First-principles data

Al1 Ce1 Pt1 in Pnma | r²SCAN | log moment slope with log volume 0.38 | hydrostatic bulk modulus 99.4 GPa
anti-K2NiF4-type Ba4Bi2O | GW (G0W0@r2SCAN) | calculated least direct gap 1.38 eV | quasiparticle weight at valence top 0.76 | quasiparticle weight at conduction bottom 0.77 | calculated band gap with spin-orbit coupling 0.87 eV | calculated least direct gap with spin-orbit coupling 0.87 eV
ordered Cs0.5K0.5GaCl4 in R-3 | r2SCAN+rVV10 | distance to the next valence band 0.00 eV
Ga1 Sc3 in Immm | r²SCAN | states at the Fermi level 0.86 per eV per atom
Cu1 H6 Ir1 Li2 in P-3m1 | r2SCAN shifted to the HSE06 gap | calculated onset above band gap 0.63 eV | onset of direct absorption at 10 per μm 3.81 eV | direct absorption at 589 nm 0.00 per μm | efficiency of an ideal solar cell 0.5 μm thick by direct absorption 3.6 %
Nb2 Pd1 Si2 in C2/m | r²SCAN | reflectance (450 nm) 49 % | reflectance (550 nm) 51 % | reflectance (633 nm) 54 % | reflectance (650 nm) 54 %
Ca1 Cl6 Pb1 Zn1 in P-31c | r2SCAN+rVV10 | quadrupole coupling size (Cl) 16.6 MHz | highest NQR line (Cl) 9.20 MHz
Cl6 Li1 Na2 U1 in R3 | r2SCAN+U | electron density of states mass 17 m_e | effective density of conduction states at 300 K 1.8e+21 per cm³ | distance to the next conduction band of its spin 0.03 eV | distance to the conduction bottom of the other spin 0.46 eV | hole density of states mass 38 m_e | effective density of valence states at 300 K 5.9e+21 per cm³
Cs4 F12 Mn2 Pd1 in I41/amd | r2SCAN+U | mean electron mass 2.00 electron masses
Ge1 Ru2 Zn6 in C2/m | r²SCAN | resistivity times mean free path along worst axis 34.1 ×10⁻¹⁶ Ω m²
ordered AgGaTe1.5S0.5 in C2 | GW (G0W0@r2SCAN) | calculated least direct gap 1.50 eV | quasiparticle weight at valence top 0.76 | quasiparticle weight at conduction bottom 0.79 | calculated band gap with spin-orbit coupling 1.39 eV | calculated least direct gap with spin-orbit coupling 1.39 eV
Co5 Fe1 Zr6 in Cmmm | r²SCAN | mean Bader basin volume (Zr) 14.4 Å³ | mean Bader basin volume (Fe) 18.6 Å³ | mean Bader basin volume (Co) 18.5 Å³
VNi9Si2 in P4/mmm | r²SCAN | nearest neighbours (Ni–Si) 2.44 Å | nearest neighbours (Ni–Ni) 2.45 Å | nearest neighbours (V–Ni) 2.46 Å
Au2 Si4 Sr3 in C2/m | r²SCAN | states at the Fermi level per eV per atom of its element (Sr 4d) 0.45 | states at the Fermi level per eV per atom of its element (Au 5d) 0.11 | states at the Fermi level per eV per atom of its element (Si 3p) 0.37
Bi3 Nb12 Ta1 in Pmmm | r²SCAN | states at the Fermi level per eV per atom of its element (Ta 5d) 0.43 | states at the Fermi level per eV per atom of its element (Nb 4d) 0.61 | states at the Fermi level per eV per atom of its element (Bi 6s) 0.011 | states at the Fermi level per eV per atom of its element (Bi 6p) 0.070
Tl2Ni(SeO3)2 in C2/m | r2SCAN+U+rVV10 | electrons per atom (filled shells, Tl 6s) 1.8 | band centre from the valence band top (filled shells, Tl 6s) -3.20 eV | electrons per atom (filled shells, Tl 6p) 0.7 | band centre from the valence band top (filled shells, Tl 6p) -3.15 eV | electrons per atom (filled shells, Ni 3d) 8.2 | band centre from the valence band top (filled shells, Ni 3d) -3.80 eV